S→Al substitution (S in place of Al) at the Σ3 (111)[1-10] symmetric tilt GB in CsCl-structure IrAl, substituting on the most open Al site, one solute atom per 0.62 nm² by r2SCAN (remark: not checked against measurements) -> segregation energy from a substitutional site in bulk IrAl (negative if bound) -1.96 eV
Ti_Ir at the IrAl(110)/α-quartz SiO2(0001) coincidence interface with O-terminated SiO2, one solute atom per 1.27 nm², matched at 10:6 surface cells, rotated by 0°, SiO2 strained by 1.4% and -0.6% by r2SCAN (remark: not checked against measurements; an idealized interface, with no sites tried inside the SiO2; the partner has distorted; the host has moments that may be an artifact) -> segregation energy from a substitutional site in bulk IrAl (negative if bound) (most stable site) -4.49 eV